1. fourth intermediate in the aqueous cleavage of the Si-N bond of Si(NH2)2F-NHSiH3 (a cluster model of silicon nitride) by F⁻, 6 further explicit waters, etchant at 1 mol/L, associative path; at this point: adduct: B3LYP-D4/C-PCM Si-N bond distance (bond to the leaving group) 1.733 Å, new Si–O bond length 1.602 Å, angle between the newly formed bond and the leaving-group bond 125 °
2. first transition state in the aqueous cleavage of the Si-N bond of Si(OH)3-NHSiH3 (a cluster model of silicon nitride) by water (helped by NH4⁺), 3 further explicit waters, etchant at 1 mol/L, associative path; at this point: Si-O forms and H transfer: B3LYP-D4/C-PCM Si-N bond distance (bond to the leaving group) 1.931 Å, absolute value of the imaginary frequency 791 cm^-1, Si···O distance for the bond being formed 2.080 Å, angle between the incoming and leaving groups at the reaction center 176 °
3. third transition state in the aqueous cleavage of the Si-N bond of Si(NH2)3-NHSiH3 (a cluster model of silicon nitride) by two HF, 3 further explicit waters, etchant at 1 mol/L, its parts already together, associative path; at this point: Si-F forms: B3LYP-D4/C-PCM Si-N bond distance (bond to the leaving group) 1.742 Å, absolute value of the imaginary frequency 108 cm^-1, Si···F distance for the bond being formed 2.405 Å, angle between the incoming and leaving groups at the reaction center 173 °
4. the second transition state in the aqueous cleavage of the Si-N bond of Si(OH)2-NH in the ring Si(OH)2NH(SiH2NH) (a cluster model of silicon nitride) by water (helped by H3PO4), 3 further explicit waters, etchant at 1 mol/L, associative path; at this point: Si-N breaks and 2 H transfers: B3LYP-D4/C-PCM Si-N bond distance (bond to the leaving group) 2.125 Å, absolute value of the imaginary frequency 487 cm^-1
5. the second intermediate in the aqueous cleavage of the Si-N bond of Si(OSiH3)3-NHSiH3 (a cluster model of silicon oxynitride) by F⁻, 3 further explicit waters, etchant at 1 mol/L, associative path; at this point: adduct: B3LYP-D4/C-PCM Si-N bond distance (bond to the leaving group) 2.057 Å
6. fourth transition state in the aqueous cleavage of the Si-N bond of SiF3-NHSiH3 (a cluster model of silicon nitride) by water (helped by ethylenediamine), 3 further explicit waters, etchant at 1 mol/L, associative path; at this point: H transfer: B3LYP-D4/C-PCM Si-N bond distance (bond to the leaving group) 1.976 Å, absolute value of the imaginary frequency 570 cm^-1
7. second transition state in the aqueous cleavage of the Si-N bond of Si(OSiH3)(NH2)2-NHSiH3 (a cluster model of silicon oxynitride) by OH⁻, 3 further explicit waters, etchant at 1 mol/L, associative path; at this point: H transfer: B3LYP-D4/C-PCM Si-N bond distance (bond to the leaving group) 1.962 Å, absolute value of the imaginary frequency 913 cm^-1
8. second intermediate in the aqueous cleavage of the Si-N bond of Si(OH)3-NH2 (a cluster model of silicon nitride) by F⁻, 4 further explicit waters, etchant at 1 mol/L, associative path; at this point: adduct: B3LYP-D4/C-PCM Si-N bond distance (bond to the leaving group) 1.967 Å, new Si–F bond length 1.716 Å, angle between the newly formed bond and the leaving-group bond 175 °
9. transition state of the gas-phase reaction Si(CH3)3(N(CH3)2) + C6H5OH → Si(CH3)3(OC6H5) + HN(CH3)2, singlet path; second reactant: a molecular model of a phenolic hydroxyl; surface modeled: an oxidised carbon mask, or a resist: ωB97X-D3(BJ) r_Si–N (breaking bond) 1.90 Å, MBO(Si–N) for the breaking bond 0.74, r_H–O (breaking bond) 1.58 Å, MBO(H–O) for the breaking bond 0.18, incipient Si–O bond distance 2.33 Å, Mayer bond order of the incipient Si···O bond 0.31
10. fifth transition state in the aqueous cleavage of the Si-N bond of Si(OSiH3)(NH2)2-NHSiH3 (a cluster model of silicon oxynitride) by HF with H3O⁺, 3 further explicit waters, etchant at 1 mol/L, its parts already together, associative path; at this point: 2 H transfers: B3LYP-D4/C-PCM Si-N bond distance (bond to the leaving group) 1.842 Å, absolute value of the imaginary frequency 689 cm^-1
11. intermediate INT1 of aqueous-phase Si–N bond scission by HF₂⁻ in the Si3N4 model cluster Si(NHSiH₃)₂(NH₂)-NH₂, 3 further explicit waters, etchant at 1 mol/L, associative path; at this point: adduct: B3LYP-D4/C-PCM Si-N bond distance (bond to the leaving group) 1.748 Å, new Si–F bond length 1.741 Å, angle between the newly formed bond and the leaving-group bond 92 °
12. third intermediate in the aqueous cleavage of the Si-N bond of SiF3-NHSiH3 (a cluster model of silicon nitride) by NH3, 3 further explicit waters, etchant at 1 mol/L, associative path; at this point: adduct: B3LYP-D4/C-PCM Si-N bond distance (bond to the leaving group) 1.942 Å, new Si–O bond length 1.734 Å, angle between the newly formed bond and the leaving-group bond 93 °
13. second reaction intermediate for Si–N bond cleavage by HF in the silicon nitride cluster model Si(NH₂)F₂-NHSiH₃ in aqueous solution, 3 further explicit waters, etchant at 1 mol/L, associative path; at this point: adduct: B3LYP-D4/C-PCM Si-N bond distance (bond to the leaving group) 1.768 Å, new Si–O bond length 1.905 Å, angle between the newly formed bond and the leaving-group bond 92 °
14. third transition state in the aqueous cleavage of the Si-N bond of Si(OSiH3)(NH2)2-NHSiH3 (a cluster model of silicon oxynitride) by F⁻, 3 further explicit waters, etchant at 1 mol/L, associative path; at this point: Si-N breaks: B3LYP-D4/C-PCM Si-N bond distance (bond to the leaving group) 3.033 Å, absolute value of the imaginary frequency 40 cm^-1
15. second transition state in the aqueous cleavage of the Si-N bond of SiF3-N(SiH3)2 (a cluster model of silicon nitride) by water (helped by H2PO4⁻), 3 further explicit waters, etchant at 1 mol/L, associative path; at this point: Si-O forms: B3LYP-D4/C-PCM Si-N bond distance (bond to the leaving group) 1.747 Å, absolute value of the imaginary frequency 55 cm^-1, Si···O distance for the bond being formed 2.706 Å, angle between the incoming and leaving groups at the reaction center 177 °
16. second TS on the Si-N cleavage pathway for the reaction between OH⁻ and the silicon nitride model cluster Si(NH₂)₂F-NHSiH₃ (solvent: water), 3 further explicit waters, etchant at 1 mol/L, associative path; at this point: H transfer: B3LYP-D4/C-PCM Si-N bond distance (bond to the leaving group) 1.940 Å, absolute value of the imaginary frequency 768 cm^-1
17. gaseous Si(NSi2H6)⁻, triplet, anion of: (disilylamido)silicon: ωB97X-D3(BJ) centre-to-ligand Si–N distance 1.864 Å
18. intermediate INT1 of aqueous-phase Si–N bond scission by NH₂O⁻ in the Si3N4 model cluster Si(NHSiH₃)₂F-NHSiH₃, 3 further explicit waters, etchant at 1 mol/L, associative path; at this point: adduct: B3LYP-D4/C-PCM Si-N bond distance (bond to the leaving group) 1.748 Å, new Si–O bond length 1.801 Å, angle between the newly formed bond and the leaving-group bond 94 °
19. fifth intermediate in the aqueous cleavage of the Si-N bond of Si(NH2)2F-NHSiH3 (a cluster model of silicon nitride) by acid hydrolysis with H3O⁺, 6 further explicit waters, etchant at 1 mol/L, associative path; at this point: adduct: B3LYP-D4/C-PCM Si-N bond distance (bond to the leaving group) 1.811 Å
20. fourth transition state in the aqueous cleavage of the Si-N bond of Si(NH2)2F-NHSiH3 (a cluster model of silicon nitride) by water, 6 further explicit waters, in pure water, associative path; at this point: H transfer: B3LYP-D4/C-PCM Si-N bond distance (bond to the leaving group) 1.882 Å, absolute value of the imaginary frequency 985 cm^-1
21. fourth transition state in the aqueous cleavage of the Si-N bond of Si(NH2)F2-NHSiH3 (a cluster model of silicon nitride) by water (helped by H3PO4), 3 further explicit waters, etchant at 1 mol/L, associative path; at this point: H transfer: B3LYP-D4/C-PCM Si-N bond distance (bond to the leaving group) 1.934 Å, absolute value of the imaginary frequency 777 cm^-1
22. the third transition state in the aqueous cleavage of the Si-N bond of Si(NH2)F2-NHSiH3 (a cluster model of silicon nitride) by HF with H3O⁺, 3 further explicit waters, etchant at 1 mol/L, its parts already together, associative path; at this point: H transfer: B3LYP-D4/C-PCM Si-N bond distance (bond to the leaving group) 1.792 Å, absolute value of the imaginary frequency 958 cm^-1
23. [C₆H₅NH₂···cyclo-(OSiH₂OSiH₂OSiH₂OSiH₂)]‡ transition state on the gas-phase pathway to C₆H₅NHSiH₂OSiH₂OSiH₂OSiH₂OH, singlet path; second reactant: a molecular model of a siloxane ring of four Si; surface modeled: silica: ωB97X-D3(BJ) incipient Si–N bond distance 1.87 Å, Mayer bond order of the incipient Si···N bond 0.79
24. transition state of the gas-phase ligand exchange Si(CH3)3(N(CH3)2) + Si2H6 → SiH(CH3)3 + CH3N(CH3)SiH2SiH3, singlet pathway: ωB97X-D3(BJ) incipient Si–N bond distance 1.84 Å, Mayer bond order of the incipient Si···N bond 0.81